Calculated properties

Compound; System; Theory; Remark; Result
Si0.5Ge0.5(100), with OH on each dimer's Si and H on its Ge, on alternate sides of the row; reaction O-H* + ZnEt2 → O-ZnEt* + C2H6 (first ligand exchange), 1.22 nm² cell; transition-state theory on r2SCAN+rVV10; "this method missed its lab check on barriers; one random arrangement of the alloy"; "log10(k/s⁻¹) from the adsorbed state at 300 °C 6.5; log10(k/s⁻¹) from the adsorbed state at 400 °C 7.4"
SiO2(101) surface in the α-cristobalite phase with a silanol number of 4.9 OH/nm² (single silanols); etch step (*O)3Si(CH3) + HF(g) + H2O(g) → (*O)3SiF + CH4(g) + H2O(g) (HF replacing CH3, with H2O as the proton's relay), supercell cross-section 1.63 nm²; transition-state theory on HSE06-D3(BJ)//r2SCAN+rVV10; "r2SCAN+rVV10 missed its lab check on barriers; a higher saddle may lie on the way; a lower path may exist; other bonds change too"; "log10(k/s⁻¹) for barrier crossing from the adsorbed state at 25 °C -25.7; log10(k/s⁻¹) for barrier crossing from the adsorbed state at 250 °C -9.7; log10(k/s⁻¹) for barrier crossing from the adsorbed state at 600 °C -1.2"
β-Si3N4(0001) with respective NH2 and NH surface densities of 6.0 and 6.0 nm⁻²; "reaction N-Zr(C5H5)(NMe2)2* + NH3 + NH3 → N-Zr(C5H5)(NH2)(NMe2)* + HNMe2 + NH3 (co-reactant's ligand exchange; following N-H* + ZrCp(NMe2)3 → N-Zr(C5H5)(NMe2)2* + HNMe2; the grafted Zr is bonded to one NH of the surface), slab area 1.50 nm² per cell"; transition-state theory on HSE06-D3(BJ)//r2SCAN+rVV10 with a ωB97M-V cluster correction; r2SCAN+rVV10 missed its lab check on barriers; "log10(k/s⁻¹) from the adsorbed state at 100 °C 1.4; log10(k/s⁻¹) from the adsorbed state at 200 °C 3.5; log10(k/s⁻¹) from the adsorbed state at 300 °C 4.9; log10(k/s⁻¹) from the adsorbed state at 400 °C 5.8"
chlorinated α-Al2O3(0001), with 5.1 terminal Cl and 5.1 bridging OH per nm²; reaction O-H* + ZnEt2 → O-ZnEt* + C2H6 (first ligand exchange), 1.37 nm² cell; transition-state theory on ωB97M-V//r2SCAN+rVV10; "r2SCAN+rVV10 missed its lab check on barriers; a lower path may exist"; "log10(k/s⁻¹) from the adsorbed state at 100 °C 3.5; log10(k/s⁻¹) from the adsorbed state at 200 °C 5.5; log10(k/s⁻¹) from the adsorbed state at 300 °C 6.8; log10(k/s⁻¹) from the adsorbed state at 400 °C 7.7"
dimerized Ge(100)-(2×1) with one terminal Ge-H bond per dimer atom; etch step (*Ge)2(*GeH)GeH + HCl(g) → (*Ge)2GeHCl + *GeH2 (HCl breaking the Ge-Ge dimer bond), supercell cross-section 1.28 nm²; transition-state theory on HSE06-D3(BJ)//r2SCAN+rVV10; "r2SCAN+rVV10 missed its lab check on barriers; a lower path may exist"; "log10(k/s⁻¹) for barrier crossing from the adsorbed state at 25 °C -12.9; log10(k/s⁻¹) for barrier crossing from the adsorbed state at 250 °C -2.1"